Calculated properties

Within SCAN, monoclinic BaAgAuSiSe$_{4}$ in C2, No. 5 (remark: doubtful: it includes the strain energy of another functional's geometry) is found to have a mixing energy relative to BaAu$_{2}$SiSe$_{4}$ and BaAg$_{2}$SiSe$_{4}$ in the I222 structure of 1.413 meV per atom.